r²SCAN+rVV10 predicts that DMATMS adsorbed on the bare Ag(111) surface (adsorbed without dissociation, 0.87/nm²) (remark: this method missed its lab check) has an adsorption energy (negative if bound) of -0.87 eV.
GGA-PBEsol gives the band of the C-C stretch of CH bonded to two C and Hf (the lower in wavenumber of 2 such; one mode per cell) at the reacting site after the step O-H* + O-Hf(C5H5)(NMe2)2* → (O)2Hf(C5H5)(NMe2)* + HNMe2 (earlier: HfCp(NMe2)3 binds at O-H and loses NMe2 as HNMe2) on SiO2 (amorphous, surface OH: 4.1 nm⁻²) (1.5 nm² supercell) (remark: such values missed their lab check in r2SCAN+rVV10; one small patch, and a learned potential made the glass; the product may have lower forms) a harmonic wavenumber of 1134 cm-1.